First-principles data

At the transition-state theory on optB88-vdW//r²SCAN+rVV10 (no better than guessing on published processes) level, the initial uptake of GeCl4 with no inhibitor on Cl-terminated Si(100)-(2×1) (one Cl per dimer atom) vs. a-SiO2 (4.1 OH/nm²) (partial pressure of the precursor: 10 Pa) (remark: r2SCAN+rVV10 missed its lab check on sticking probabilities; first steps on ideal surfaces, not a film's selectivity; one patch of a glass that a learned potential made; the limits are for a further step that takes 1 s or no time; the reference surface relaxed to a lower form; the slab has a lower form; this approach missed its lab check on selectivity; uptake on Cl-terminated Si may be too high; uptake on SiO2 may be too high) shows a lower limit of log10 of the uptake rate on Cl-terminated Si over that on SiO2 (400 °C) of -17.7, a lower limit of log10 of the uptake rate on Cl-terminated Si over that on SiO2 (500 °C) of -17.0, a lower limit of log10 of the uptake rate on Cl-terminated Si over that on SiO2 (600 °C) of -16.5, a upper limit of log10 of the uptake rate on Cl-terminated Si over that on SiO2 (400 °C) of -8.1, a upper limit of log10 of the uptake rate on Cl-terminated Si over that on SiO2 (500 °C) of -7.0 and a upper limit of log10 of the uptake rate on Cl-terminated Si over that on SiO2 (600 °C) of -6.1.